First-principles data

Formula & Method & EOT [nm] \\
\hline
3-fold coordinated fluorine atom in a 4.6 nm HfO2 dielectric (1.6 nm SiO2 underlayer, −0.2 V dipole) & PBEsol & 2.64 \\